{"formula": "β-silicon nitride", "sg": "#176", "case": "Bi_Si, q = -1, Bi displaced from the lattice site on relaxation, similar to a vacancy–interstitial complex", "xc": "r²SCAN", "on-site force constant of Bi (softest direction) [eV/Å²]": 15.4, "on-site force constant of Bi (intermediate direction) [eV/Å²]": 16.0, "on-site force constant of Bi (stiffest direction) [eV/Å²]": 30.4}